With r²SCAN, we obtain for an isolated [0001] wire in vacuum, 1.07 nm in diameter, of hexagonal Ti (No. 194) (periodic cell containing 24 atoms) (remark: this method missed its lab check on elements' work functions; magnetic here, unlike the bulk, perhaps spuriously) a workfunction ϕ of 3.45 eV.